The reaction O-H* + O-La(OH)2* → (O)2La(OH)* + H2O (condensation; following O-H* + LaCp3 → O-La(C5H5)2* + CpH and then O-La(C5H5)2* + H2O → O-La(C5H5)(OH)* + CpH and then O-La(C5H5)(OH)* + H2O → O-La(OH)2* + CpH; the grafted La is bonded to two O and three OH of the surface) on non-crystalline SiO₂ bearing 4.1 surface OH groups per nm² (periodic cell with a 1.45 nm² cross section) was studied in r2SCAN+rVV10 (remark: not checked against measurements; one patch of a glass that a learned potential made; other bonds change too), where its activation barrier from the start of the path equals 0.03 eV, its activation barrier for the reverse reaction, starting from the adsorbed products equals 0.22 eV and its overall energy barrier including desorption (largest rise from any state to a subsequent one) equals 0.94 eV. One impact of a neutral 5 eV Cl atom on bare Ru(0001) surface (normal incidence, impact line 0.77 Å from a top Ru atom and 1.30 Å from another Ru atom 2.0 Å below the top, slab at 0 K, at peak force on the projectile) was studied in r2SCAN (remark: not checked against measurements; one trajectory, not a mean), where its potential energy relative to the slab at rest and the projectile at infinity equals 1.93 eV.